First-principles data

At the r2SCAN meta-GGA level, In1 Nb1 Sb1 (Fddd, no. 70) shows a L* value of 77, a CIELAB a* of 2, a CIELAB yellow-blue coordinate b* of -1 and a chroma C* of 2.
At the r2SCAN meta-GGA level, Ga2 Sn4 Sr3 (C2/m, no. 12) shows a L* value of 77, a CIELAB a* of 1, a CIELAB yellow-blue coordinate b* of -5 and a chroma C* of 5.
At the r2SCAN meta-GGA level, Pd3 Rh1 Te6 (R3, no. 146) shows a L* value of 81, a CIELAB a* of -2, a CIELAB yellow-blue coordinate b* of 0.00 and a chroma C* of 2.
At the r2SCAN meta-GGA level, Ca3 Ir2 La2 (C2/m, no. 12) shows a L* value of 72, a CIELAB a* of 1, a CIELAB yellow-blue coordinate b* of 3 and a chroma C* of 3.
According to r2SCAN meta-GGA, Ga1 La2 Pt4 Si3 (P-4m2, no. 115) has a L* value of 73, a CIELAB a* of 5, a CIELAB yellow-blue coordinate b* of 5 and a chroma C* of 7.
At the r2SCAN meta-GGA level, Hf1 Pd1 Ti1 (P4/nmm, no. 129) shows a L* value of 81, a CIELAB a* of 4, a CIELAB yellow-blue coordinate b* of 7 and a chroma C* of 8.
At the r2SCAN meta-GGA level, C2 Hf4 In1 Mg1 (P-6m2, no. 187) shows a L* value of 72, a CIELAB a* of 1, a CIELAB yellow-blue coordinate b* of 1 and a chroma C* of 1.
At the r2SCAN meta-GGA level, Fe1 Ir4 Rh1 (Pmmm, no. 47) shows a L* value of 89, a CIELAB a* of 0.00, a CIELAB yellow-blue coordinate b* of 2 and a chroma C* of 2.
According to r2SCAN meta-GGA, Au1 Ca1 Ga2 Pd1 (I-4m2, no. 119) has a L* value of 87, a CIELAB a* of -5, a CIELAB yellow-blue coordinate b* of 11 and a chroma C* of 12.
At the r2SCAN meta-GGA level, N5 Ta1 Y4 (I4, no. 79) shows a L* value of 43, a CIELAB a* of 41, a CIELAB yellow-blue coordinate b* of 2 and a chroma C* of 41.
According to r2SCAN meta-GGA, Mo3 Ti1 V1 (Cmcm, no. 63) has a L* value of 83, a CIELAB a* of 0.00, a CIELAB yellow-blue coordinate b* of 2 and a chroma C* of 2.
At the r2SCAN meta-GGA level, Mg1 Rh4 Zr3 (R-3m, no. 166) shows a L* value of 69, a CIELAB a* of 2, a CIELAB yellow-blue coordinate b* of -5 and a chroma C* of 6.
According to r²SCAN+rVV10, 1T-iridium ditelluride has a L* value of 72, a CIELAB a* of 1, a CIELAB yellow-blue coordinate b* of -6 and a chroma C* of 6.
According to r2SCAN meta-GGA, Ca3Pt8Ge (R3m) has a L* value of 80, a CIELAB a* of 0.00, a CIELAB yellow-blue coordinate b* of 2 and a chroma C* of 2.
According to r2SCAN meta-GGA, In4Ga2Bi (Cmmm) has a L* value of 93, a CIELAB a* of -1, a CIELAB yellow-blue coordinate b* of -1 and a chroma C* of 1.
According to r2SCAN meta-GGA, HfMn2Al5 (I4/mmm) has a L* value of 79, a CIELAB a* of 1, a CIELAB yellow-blue coordinate b* of 1 and a chroma C* of 1.
According to r²SCAN+rVV10, S2 Te5 Y5 (C2/m, no. 12) has a L* value of 59, a CIELAB a* of -1, a CIELAB yellow-blue coordinate b* of -9 and a chroma C* of 9.
At the r2SCAN meta-GGA level, rock salt germanium monosulfide shows a L* value of 83, a CIELAB a* of 2, a CIELAB yellow-blue coordinate b* of -7 and a chroma C* of 7.
At the r2SCAN meta-GGA level, silver (R-3m, no. 166) shows a L* value of 97, a CIELAB a* of 0.00, a CIELAB yellow-blue coordinate b* of 2 and a chroma C* of 2.
At the r2SCAN meta-GGA level, Ru1 Ta1 Zn1 (Cmcm, no. 63) shows a L* value of 74, a CIELAB a* of 0.00, a CIELAB yellow-blue coordinate b* of -2 and a chroma C* of 3.
At the r2SCAN meta-GGA level, Ba2ZnNbO6 (Fm-3m) shows a L* value of 26, a CIELAB a* of -9, a CIELAB yellow-blue coordinate b* of -17 and a chroma C* of 20.
At the r2SCAN meta-GGA level, FePdSi (P4/nmm) shows a L* value of 74, a CIELAB a* of 6, a CIELAB yellow-blue coordinate b* of 0.00 and a chroma C* of 6.
At the r2SCAN meta-GGA level, Al9 Mg1 Ni1 (P6_3/mmc, no. 194) shows a L* value of 88, a CIELAB a* of 0.00, a CIELAB yellow-blue coordinate b* of -4 and a chroma C* of 4.
According to r2SCAN meta-GGA, Al1 Au4 Ge1 (C2/c, no. 15) has a L* value of 88, a CIELAB a* of 0.00, a CIELAB yellow-blue coordinate b* of 3 and a chroma C* of 3.
According to r2SCAN meta-GGA, As3 La1 Rh6 Si1 (P-6m2, no. 187) has a L* value of 78, a CIELAB a* of -2, a CIELAB yellow-blue coordinate b* of 0.00 and a chroma C* of 2.
At the r2SCAN meta-GGA level, B2 Ge1 Ir5 Zn2 (P4/mbm, no. 127) shows a L* value of 75, a CIELAB a* of 0.00, a CIELAB yellow-blue coordinate b* of 3 and a chroma C* of 3.
According to r2SCAN meta-GGA, B12 Ce8 Re13 (R-3m, no. 166) has a L* value of 78, a CIELAB a* of 2, a CIELAB yellow-blue coordinate b* of 1 and a chroma C* of 2.
At the r2SCAN meta-GGA level, In2 Y3 Zn1 (P4/mmm, no. 123) shows a L* value of 81, a CIELAB a* of 1, a CIELAB yellow-blue coordinate b* of -2 and a chroma C* of 2.
At the r2SCAN meta-GGA level, CeCo2Si2 (I4/mmm) shows a L* value of 75, a CIELAB a* of 1, a CIELAB yellow-blue coordinate b* of 12 and a chroma C* of 12.
At the r2SCAN meta-GGA level, filled skutterudite GdFe4P12 shows a L* value of 74, a CIELAB a* of -1, a CIELAB yellow-blue coordinate b* of 1 and a chroma C* of 2.
According to r2SCAN meta-GGA, Pd3Cu4Au (P4/mmm) has a L* value of 83, a CIELAB a* of 1, a CIELAB yellow-blue coordinate b* of 5 and a chroma C* of 5.
According to r2SCAN meta-GGA, Mg1 Ni1 Ru1 Si1 (F-43m, no. 216) has a L* value of 76, a CIELAB a* of -2, a CIELAB yellow-blue coordinate b* of 8 and a chroma C* of 8.